{"compound": "Mo2Co3", "space_group": "#166", "method": "r2SCAN", "volume [Å³/atom]": 13.1}
{"compound": "Ag2AuSb4", "space_group": "#12", "system": "+0.5% biaxial strain in the (001) plane", "method": "r2SCAN", "volume [Å³/atom]": 25.0}
{"compound": "Mg5Y", "space_group": "#191", "method": "r2SCAN", "volume [Å³/atom]": 24.9}
{"compound": "Sn3Zr2SSe9", "space_group": "#156", "system": "+1.5% uniaxial strain along [11-20]", "method": "rev-vdW-DF2", "volume [Å³/atom]": 25.7}
{"compound": "Bi3SbS3", "space_group": "#11", "method": "PBEsol", "volume [Å³/atom]": 29.8}
{"compound": "Bi8Te3", "space_group": "#166", "system": "-0.5% biaxial strain in the (0001) plane", "method": "MACE-MPA-0 (machine-learned potential)", "volume [Å³/atom]": 36.6}
{"compound": "LiS8", "space_group": "Cm", "method": "PBEsol", "volume [Å³/atom]": 20.8}
{"compound": "Cr6FeCoB4", "space_group": "Amm2", "system": "+0.8% biaxial strain in the (001) plane", "method": "PET-OMat-S (machine-learned potential)", "volume [Å³/atom]": 9.3}